DFT-PBEsol gives Bi2ScLi3 in No. 164 (on the lattice of Li3TbBi2) a minimum optical phonon frequency ω_min at the Γ point (imaginary modes negative) of 63.52 cm^-1.
DFT-r2SCAN predicts that Hf2WN3 in Immm (on the lattice of Hf2CrN3) has a minimum optical phonon frequency ω_min at the Γ point (imaginary modes negative) of -134.0 cm^-1.
DFT (LDA) predicts that hexagonal tungsten monocarbide in No. 187 has a minimum optical phonon frequency ω_min at the Γ point (imaginary modes negative) of 599.5 cm^-1.
DFT-r2SCAN gives TiSi3C4 in P3m1 a minimum optical phonon frequency ω_min at the Γ point (imaginary modes negative) of 118.4 cm^-1, an orientation-averaged phonon thermal conductivity at 300 K of 136.0 W/mK, an in-plane (⊥ c) lattice thermal conductivity at 300 K of 175.7 W/mK, a phonon thermal conductivity along the c-axis at 300 K of 56.39 W/mK and a mean phonon thermal conductivity κph at 300 K, excluding phonon-isotope scattering of 153.6 W/mK.
SevenNet-l3i5 (machine-learned potential) gives WMo5C6 in P-6m2 a minimum optical phonon frequency ω_min at the Γ point (imaginary modes negative) of 72.25 cm^-1.
DFT-r2SCAN gives ScCo2In in Fm-3m a minimum optical phonon frequency ω_min at the Γ point (imaginary modes negative) of 201.9 cm^-1.
PET-OMAD-S (machine-learned potential) predicts that Ga3InP3Sb in No. 160 has a minimum optical phonon frequency ω_min at the Γ point (imaginary modes negative) of 41.91 cm^-1.
DFT-HSE06 gives InAgPdPt in No. 47 a minimum optical phonon frequency ω_min at the Γ point (imaginary modes negative) of 94.34 cm^-1.
DFT (LDA) predicts that Cu2TaTi in No. 225 has a minimum optical phonon frequency ω_min at the Γ point (imaginary modes negative) of 132.0 cm^-1.
DFT-PBEsol predicts that Co2AuAgSr2Si4 in No. 21 has a minimum optical phonon frequency ω_min at the Γ point (imaginary modes negative) of 76.63 cm^-1.
MACE-MPA-0 (machine-learned potential) gives Ag4NiCo in No. 123 (on the lattice of CoNiCu4) a minimum optical phonon frequency ω_min at the Γ point (imaginary modes negative) of 109.3 cm^-1.
DFT-PBEsol predicts that CuMo2B2 in No. 71 has a minimum optical phonon frequency ω_min at the Γ point (imaginary modes negative) of 209.2 cm^-1, an electron-phonon coupling parameter of 0.358 and an electronic mean free path at T = 300 K of 7.118 nm.
DFT-PBEsol gives CuAu2Ni in No. 47 (remark: doubtful: it relaxed to a cell whose proportions differ from the given one's by over 8%) a minimum optical phonon frequency ω_min at the Γ point (imaginary modes negative) of 78.21 cm^-1.
DFT-r2SCAN predicts that Ag5BrI4 in No. 139 has a minimum optical phonon frequency ω_min at the Γ point (imaginary modes negative) of 16.80 cm^-1, a mean clamped-ion dielectric constant of 6.201 and a directionally averaged long-wavelength refractive index of 2.490.
DFT-r2SCAN predicts that Sn2Sc6SiTe3 in No. 12 (at 2 GPa) has a minimum optical phonon frequency ω_min at the Γ point (imaginary modes negative) of 75.49 cm^-1.
DFT-PBEsol gives SnHf2SiO8 in No. 35 a minimum optical phonon frequency ω_min at the Γ point (imaginary modes negative) of 73.37 cm^-1, a mean clamped-ion dielectric constant of 4.502 and a directionally averaged long-wavelength refractive index of 2.122.